Q: What does HSE give for the Zr_Si-S_O associate in quartz (SiO2) [P3221, No. 154] (charge -1, spin 1/2, about C1 symmetry, nucleus: Zr with 3 O at 1.97 to 2.00 Å and 1 S at 2.47 Å, part of the defect and with the most spin) (remark: hardly checked against measurements for such a metal; much of the isotropic part may be the PAW potential's error; the isotropic part is numerically unsure by about 3 MHz; the orbital term is left out, and may be large; the isotropic part lacks core polarization)?
A: The isotropic ⁹¹Zr hyperfine coupling a is -185 MHz.

Q: What does PBEsol on HSE06 geometries give for the N_O-La_Zr associate in monoclinic ZrO2 [P21/c, No. 14] (charge -1, spin 1/2, on the O site with 4 Zr at a mean 2.21 Å, about C1 symmetry, nucleus: Zr with 6 O at 2.05 to 2.36 Å and 1 N at 2.19 Å, 2.19 Å from the atom with the most spin) (remark: this charge is never the stable one; the isotropic part is numerically unsure by about 3 MHz; the isotropic part lacks core polarization)?
A: The isotropic ⁹¹Zr hyperfine coupling a is 9.86 MHz.

Task: estimate the DD-PBE0 on HSE06 geometries result for the V_O-Y_Zr associate in ordered Hf0.5Zr0.5O2 [Pc, No. 7] (polar orthorhombic phase, Hf and Zr in alternate (001) planes, charge 0, spin 1/2, on the O site with 1 Hf and 2 Zr at a mean 2.11 Å, about C1 symmetry, nucleus: Zr with 6 O at 2.01 to 2.25 Å, 3.59 Å from the atom with the most spin) (remark: the isotropic part is numerically unsure by about 3 MHz; the isotropic part lacks core polarization).
Answer: isotropic ⁹¹Zr hyperfine coupling a -37.7 MHz

Task: estimate the HSE result for the Zr_Ga-Li_Ga associate in monoclinic Ga2O3 (charge +1, spin 1, on the Ga site with 4 O at a mean 1.84 Å and the Ga site with 6 O at a mean 2.00 Å, about C1 symmetry, nucleus: Zr with 6 O at 2.03 to 2.17 Å, part of the defect, 4.85 Å from the atom with the most spin) (remark: the isotropic part is numerically unsure by about 3 MHz; the isotropic part lacks core polarization).
Answer: isotropic ⁹¹Zr hyperfine coupling a 0.00 MHz

Task: estimate the DD-PBE0 on HSE06 geometries result for the F_O-Al_Si associate in zircon (ZrSiO4) (charge -1, spin 1/2, about Cs symmetry, nucleus: Zr with 7 O at 2.16 to 2.34 Å and 1 F at 2.25 Å, with the most spin) (remark: hardly checked against measurements for such a metal; much of the isotropic part may be the PAW potential's error; the isotropic part is numerically unsure by about 3 MHz; the orbital term is left out, and may be large; the isotropic part lacks core polarization).
Answer: isotropic ⁹¹Zr hyperfine coupling a 186 MHz

Q: What does HSE give for the Zr_Al-La_Al associate in corundum (Al2O3) (charge +2, spin 1/2, about C1 symmetry, nucleus: Zr with 6 O at 2.00 to 2.10 Å, part of the defect, 5.41 Å from the atom with the most spin) (remark: the isotropic part is numerically unsure by about 3 MHz; the isotropic part lacks core polarization)?
A: The isotropic ⁹¹Zr hyperfine coupling a is 0.18 MHz.

Q: What does r²SCAN on HSE06 geometries give for the O_i-Zr_La associate in A-type La2O3 (charge 0, spin 1/2, about Cs symmetry, nucleus: Zr with 5 O at 2.01 to 2.13 Å, part of the defect, 3.33 Å from the atom with the most spin) (remark: this charge is never the stable one; the isotropic part is numerically unsure by about 3 MHz; the isotropic part lacks core polarization; in a test radical the isotropic part was over 25% off the all-electron value)?
A: The isotropic ⁹¹Zr hyperfine coupling a is 2.50 MHz.

Task: estimate the r²SCAN on HSE06 geometries result for Y on Hf's site next to Zr on Hf's site in HfO2 [Pca21] (charge 0, spin 1/2, about C1 symmetry, nucleus: Zr with 7 O at 2.04 to 2.25 Å, part of the defect, 4.38 Å from the atom with the most spin) (remark: the isotropic part is numerically unsure by about 3 MHz; the electron may be partly the host's own; the isotropic part lacks core polarization; in a test radical the isotropic part was over 25% off the all-electron value).
Answer: isotropic ⁹¹Zr hyperfine coupling a -0.06 MHz

Q: What does r²SCAN on HSE06 geometries give for the Zr_Y-F_O associate in cubic Y2O3 (charge +1, spin 1/2, on the Y site with 6 O at a mean 2.28 Å, about C1 symmetry, nucleus: Zr with 5 O at 2.06 to 2.25 Å, part of the defect and with the most spin) (remark: hardly checked against measurements for such a metal; much of the isotropic part may be the PAW potential's error; the isotropic part is numerically unsure by about 3 MHz; the orbital term is left out, and may be large; the isotropic part lacks core polarization; in a test radical the isotropic part was over 25% off the all-electron value)?
A: The isotropic ⁹¹Zr hyperfine coupling a is -189 MHz.

Task: estimate the HSE result for the Zr_Mg defect in MgO [Fm-3m, No. 225] (charge 0, spin 1, about D4h symmetry, nucleus: Zr with 6 O at 2.21 to 2.28 Å, part of the defect and with the most spin) (remark: hardly checked against measurements for such a metal; much of the isotropic part may be the PAW potential's error; the isotropic part is numerically unsure by about 3 MHz; the orbital term is left out, and may be large; the isotropic part lacks core polarization).
Answer: isotropic ⁹¹Zr hyperfine coupling a 119 MHz

Task: estimate the PBEsol on HSE06 geometries result for the Zr_Al-C_N associate in w-AlN (charge +1, spin 1/2, about C3v symmetry, nucleus: Zr with 3 N at 2.04 Å and 1 C at 2.10 Å, part of the defect, 2.1 Å from the atom with the most spin) (remark: the isotropic part is numerically unsure by about 3 MHz; the isotropic part lacks core polarization).
Answer: isotropic ⁹¹Zr hyperfine coupling a -277 MHz